Computed values

Neutral H_i in alpha-VSO5 (28-atom cell) was studied in r2SCAN, where its total magnetic moment per cell equals 5 μ_B.